{"formula": "ScBa2TaO6", "sg": "Amm2", "xc": "DFT (LDA)", "remark": "doubtful", "effective mass of electrons [m0]": 0.43}
{"formula": "perite (PbBiO2Cl)", "xc": "DFT (LDA)", "ΔEf [eV per atom]": -1.58}
{"formula": "Ag3TiF7", "sg": "Cm", "xc": "hybrid DFT (HSE06)", "theoretical E_gap [eV]": 4.01}
{"formula": "BiGaSe2Te", "sg": "P21/m", "case": "at 3 GPa", "xc": "rVV10", "average volume per atom [Å3/atom]": 26.9}
{"formula": "MgZnCd2Te2Se2", "sg": "Cm", "xc": "DFT (r2SCAN)", "ΔEf [eV per atom]": -0.78}
{"formula": "LiTiPtGa", "sg": "F-43m", "xc": "MACE-MPA-0 (machine-learned potential)", "modulus of rigidity (Hill average) [GPa]": 66.37, "aggregate Young's modulus Y (VRH) [GPa]": 173.4, "elastic stiffness coefficient c11 [GPa]": 194.2, "elastic stiffness coefficient c12 [GPa]": 127.1, "elastic stiffness coefficient c44 [GPa]": 104.6, "νH": 0.307}
{"formula": "HfPtNiZn", "sg": "F-43m", "case": "-1% biaxial strain in the (111) plane", "xc": "MS-B86bl", "mean density of states in a window of roughly ±0.2 eV centred on EF [states/eV per atom]": 0.544, "average electron speed at the Fermi level [10⁵ m/s]": 5.188, "E_strain [meV per atom]": 2.660, "⟨σ∥⟩ (tension positive) [GPa]": -2.914}
{"formula": "MgSn3", "sg": "I4/mmm", "xc": "DFT-PBEsol", "density [g cm⁻³]": 6.316, "avg. NN distance rNN [angstrom]": 3.219, "length of lattice vector a [angstrom]": 4.552, "unit-cell edge length c [angstrom]": 9.653, "average Mg-site bond length (12 nearest neighbors) [angstrom]": 3.285}
{"formula": "BaSrOsH6", "sg": "F-43m", "xc": "r2SCAN+D3(BJ)-ATM", "harmonic average of the effective mass of holes over crystal directions [m0]": 3.942, "ω_max(Γ) of the simulation cell [cm-1]": 1884, "enthalpy of mixing ΔH_mix from the Fm-3m end members Ba2OsH6 and Sr2OsH6 [meV per atom]": 14.99}
{"formula": "Al4PN3", "sg": "Pm-3m", "xc": "PET-OMat-S (machine-learned potential)", "average volume per atom [Å3/atom]": 10.6}
{"formula": "Hg2ZnSeTe2", "sg": "Imm2", "case": "4.5 GPa", "xc": "Stillinger-Weber (force field)", "lowest optical-branch frequency at the BZ center (negative for an imaginary mode) [cm-1]": 46.08}
{"formula": "Ba2ScRuO6", "sg": "Fm-3m", "xc": "DFT (r2SCAN)", "remark": "not the ground state", "lowest optical-branch frequency at the BZ center (negative for an imaginary mode) [cm-1]": 121.2}